Computed values

Q: What does r2SCAN+rVV10 give for a 3-atom Zn cluster on bare α-Al2O3(0001) (lowest heaped or upright form)?
A: The shortest Zn-Zn internuclear distance in the cluster is 2.46 Å, the min. distance to a surface oxygen atom is 2.08 Å, the net Bader charge of the cluster is 0.13 e, the Σm_Hirshfeld over the cluster atoms (spin only) is 0.0 μB and the cluster adhesion energy referenced to the unrelaxed gas-phase cluster in its supported shape (positive means bound) is 2.00 eV.

Q: What does r2SCAN+rVV10 give for a 5-atom Zn cluster on bare monoclinic HfO2(-111) (lowest heaped or upright form)?
A: The shortest Zn-Zn internuclear distance in the cluster is 2.43 Å, the min. distance to a surface oxygen atom is 1.97 Å, the net Bader charge of the cluster is 0.30 e, the Σm_Hirshfeld over the cluster atoms (spin only) is 0.0 μB and the cluster adhesion energy referenced to the unrelaxed gas-phase cluster in its supported shape (positive means bound) is 2.47 eV.